Computed values

ωB97M-V/SMD//B3LYP-D4 run on first reaction intermediate formed when H3PO4 breaks the In-As bond of InCl2(H2O)-AsH2 (a model cluster for InAs) in water, 3 further explicit waters, etchant at 1 mol/L, a path on which the metal first binds the new group; at this point: with the bond whole and a new group other than water on the metal finished: q_IAO(leaving As) = -0.10 e